First-principles data

| crystal | case | theory | remark | Gibbs energy of the transition state relative to the separated reactants (Ge-O forms, H-O forms, Ge-H breaks, O-O breaks and H transfer, 25 °C) [kJ/mol] |
|---|---|---|---|---|
| H<sub>2</sub>O<sub>2</sub>/F⁻ oxidation of the Ge-H bond in the SiGe cluster model Ge(SiH<sub>3</sub>)<sub>3</sub>-H, in water | one-step oxidation by 1 molar preassociated etchant with 3 added explicit waters | ωB97M-V/C-PCM//B3LYP-D4 | this method missed its lab check; probably too high, as this functional overestimates saddles with a long O-O bond | 163.2 |